Computed values

Q: What does r2SCAN+rVV10 give for the reaction Ru(tmm)(CO)3 → RuC7H6O3* (in which the surface's Si-N bond parts; Ru(tmm)(CO)3 = tricarbonyl(trimethylenemethane)ruthenium) on amorphous Si2N2O substrate exposing 1.7 NH2, 3.4 OH and 3.4 NH sites per square nanometer (1.18 nm² cell) (remark: its edge-sharing tetrahedra may be unusually reactive; one patch of a glass that a learned potential made; the slab has a lower form)?
A: The final-state (FS) bond length of the new O–Si bond is 1.63 Å and the final-state (FS) bond length of the new C–N bond is 1.35 Å.

Q: What does r2SCAN+rVV10//rev-vdW-DF2 give for the reaction cyclo[CH(SiI3)CHCHCHCH]* → (Cp)* + SiI3* on Si-terminated NiSi2(111) (remark: not checked against measurements)?
A: The reaction energy for separately adsorbed reactants and products is -0.30 eV.

Q: What does r2SCAN ΔSCF give for a Ga atom (neighbours O at 1.82, 1.83, 1.87 and 1.89 Å; nearest metal Ga at 2.97 Å) in glassy InGaZnO4 (defect-free, quenched sample 4) (remark: not checked against measurements; a learned potential made the glass)?
A: The Ga 2p binding energy relative to the average for gallium in the defect-free film is -0.08 eV.

Q: What does DFT-r2SCAN give for slip by 1/3[2-1-10] on (0001) in Ru (P63/mmc) (remark: not checked against measurements)?
A: The unstable stacking-fault energy, also relaxed sideways is 1013 mJ/m² and the fractional slip displacement at the energy maximum, with lateral as well as normal relaxation is 0.3.

Task: estimate the PBE0-D3(BJ) result for the gas-phase reaction GaCl2(NSi2H6) → GaCl2 + NSi2H6 (NSi2H6: disilylamido).
Answer: length of the Ga-N bond to the dissociating ligand before dissociation 1.809 Å, summed Wiberg-Mayer bond order to the departing ligand 0.92, inverse compliance constant of the breaking bond 360 N/m, q_Bader(leaving ligand) in the reactant -0.51 e and ΔE_elec for dissociation into unrelaxed fragments 388 kJ/mol

Task: estimate the DFT-HSE06 result for the N-for-O substitution in amorphous In-Zn oxide with 2 In to every 1 Zn (at an O site originally bonded to Zn at 1.87 Å, In at 2.04 Å, Zn at 2.05 Å, Fermi level at the conduction band minimum, against ½N2 and ½O2) (remark: a learned potential made the glass; not checked against measurements, and a related check on crystals missed; a single hole may be bound too weakly; one site in one model).
Answer: formation energy in charge state 0 4.47 eV

Q: What does transition-state theory on ωB97M-V//r2SCAN+rVV10 give for bis(diethylamino)silane adsorbed on amorphous SiO2 with 4.1 OH/nm² (1.45 nm² cell, gas at 10 Pa) (remark: not checked against measurements; one patch of a glass that a learned potential made; the reference surface relaxed to a lower form; the slab has a lower form)?
A: The log10 of the equilibrium fractional coverage by the intact molecule at 250 °C, ignoring reactions is -5.0.

Task: estimate the rev-vdW-DF2//r2SCAN+rVV10 result for the reaction Si-H* + MoO2Cl2 → Si-Cl* + MoHO2Cl at a full inhibitor layer of butylphosphonic acid (bound by BuPO3H2 + H* → PC4H10O3* + H2; 5.1 per nm²), less one molecule per cell, on dimerized Si(100)-(2×1) surface saturated with one H atom per dimer atom (1.18 nm² cell) (remark: not checked against measurements).
Answer: reaction energy from the separated reactants to the adsorbed products -0.07 eV and reaction energy including product desorption, relative to the separated reactants 0.98 eV

Task: estimate the r2SCAN+rVV10 result for a surface Hf atom (bonded to 4 F and 4 O; 2.2 Å below the adsorbate-free surface's top heavy atom; one of 2 alike) beside intact adsorbed pyridine on fluorinated (-111) face of monoclinic-phase HfO2 carrying 18.3 fluorine atoms per square nanometer (coverage 0.76 per nm²) (remark: the surface is metastable, as it has a lower form; a bond of the surface opens).
Answer: shortest Hf–F bond length 1.89 Å, longest Hf–F bond 2.25 Å, shortest Hf–O bond length 2.10 Å and longest Hf–O bond 2.41 Å

Task: estimate the r2SCAN+rVV10 result for Mo(CO)6 adsorbed on a full inhibitor layer of isopropanol (bound by iPrOH → C3H7O* + ½ H2; 4.0 per nm²) on bare W(110) (1.48 nm² cell) (remark: it binds more strongly between the inhibitors).
Answer: minimum interatomic distance between O of the adsorbed molecule and H of the inhibitor layer 2.57 Å, vertical distance of the precursor's Mo above the undisturbed layer's highest heavy atom 2.9 Å and Bader net charge of the adsorbate -0.07 e

Q: What does DFT-r2SCAN give for an ordinary near-interface As–As bond in Al2O3/In0.5Ga0.5As(001) (As-terminated substrate) (1.2 Å into the In0.5Ga0.5As from interface 2, the lower As-terminated (001) face of In0.5Ga0.5As against Al2O3, total charge +1, reaction: among the atoms of As-H-As, a step that breaks As-As and As-H and forms As-As and O-H) (remark: one path at one site in one model; not checked against measurements)?
A: The energy of the final state relative to the initial state is 1.16 eV.

Q: What does vdW-DF2 give for SiMe3F adsorbed on bare TiN(100) (coverage 0.86 per nm², intact) (remark: the same calculation in r2SCAN+rVV10 missed its lab check)?
A: The adsorbate binding energy Eb (more negative = stronger binding) is -0.59 eV.

Task: estimate the RPBE result for B at the Σ3 (112)[1-10] symmetric tilt grain boundary in fcc Cu (one solute atom per 0.63 nm²) (remark: only its sign in r2SCAN was checked against measurements).
Answer: Rice-Wang embrittlement energy per solute atom, signed negative for embrittlers and positive for cohesion enhancers, solute at its lowest-energy site on either fracture surface 0.38 eV

Q: What does LAK + Landauer transport give for the H-decorated (001) Σ5 twist GB in BCC Mo (interstitial, 2.01 solute atoms per nm²) (remark: the same calculation in r2SCAN missed its lab check on pure metals' clean boundaries; may not be converged)?
A: The additional specific resistance due to the solute is 0.11 fΩ m², the resistance–area product (RA) is 1.30 fΩ m², the 1 − T̄ (T̄ = mean electron transmission probability) is 60.8 % and the G/A (Landauer) is 0.4690 ×10¹⁵ S/m².

Q: What does CCSD(T)//ωB97X-D3(BJ) give for the gas-phase dissociative ionization e⁻ + PhCHO → Ph⁺ + HCO + 2 e⁻ (parent molecule: benzaldehyde)?
A: The thermochemical threshold Eth(0 K) is 12.45 eV.

Task: estimate the DFT-HSE06 result for As on Si's site next to a vacancy of Si in 4H-SiC (P63mc) (in the lowest form on its migration path) (remark: a rival form or path lies close; not checked against measurements).
Answer: relaxation volume ΔV_rel of the -2 charge state, Fermi energy at the valence band edge 5.8 Å3 and charge-state -2 relaxation volume, Fermi level pinned to the conduction band edge 5.0 Å3